First-principles data

[DFT-PBEsol] Ru substituting for Al at the asymmetric 52.2° grain boundary (3 -4 0)/(2 -11 10) (Σ75) in CsCl-type RuAl, lowest arrangement found, 1.5 antisite atoms per nm² (remark: not checked against measurements): segregation energy from a substitutional site in bulk RuAl (negative if bound) (mean per antisite atom) = -0.79 eV
[DFT (r2SCAN)] Si substituting for Al at the coincidence interface of RuAl(110) with N-terminated TiN(111), substituting on the most open Al site, one solute atom per 1.64 nm², matched at 13:21 surface cells, rotated by 11.3°, TiN strained by 1.7% and -1.2% (remark: not checked against measurements; an idealized interface, with no sites tried inside the TiN): segregation energy from a substitutional site in bulk RuAl (negative if bound) = 0.22 eV
[DFT (r2SCAN)] Cl substituting for Ru at the coincidence interface of RuAl(110) with Si-terminated 3C-SiC(111), one solute atom per 1.64 nm², matched at 13:20 surface cells, rotated by 16.1°, SiC strained by 0.8% and -1.3% (remark: not checked against measurements; an idealized interface, with no sites tried inside the SiC; the host has moments that may be an artifact): segregation energy from a substitutional site in bulk RuAl (negative if bound) (most stable site) = -1.89 eV
[DFT (r2SCAN)] Cl substituting for Ru at the metastable form of the coincidence interface of RuAl(110) with O-terminated α-quartz SiO2(0001), one solute atom per 1.26 nm², matched at 10:6 surface cells, rotated by 0°, SiO2 strained by 1.1% and -1% (remark: not checked against measurements; an idealized interface, with no sites tried inside the SiO2; the partner has distorted; the clean interface may be only metastable; a lower, rearranged form isn't counted; the host has moments that may be an artifact; the interface was relaxed in a higher electronic state; the solute relaxes over 1 Å off that site): segregation energy from a substitutional site in bulk RuAl (negative if bound) (most stable site) = -4.70 eV